compound  space group  system  method  density of states within about 0.4 eV of the Fermi level [states/eV per atom]
ScRh$_2$PtB  P2/m, No. 10  substitutional silver on the platinum site, substituted fraction x = 1/6  DFT (PBEsol)  0.308
CoSi$_4$  P3$_1$21, No. 152  -  vdW-DF-cx  0.232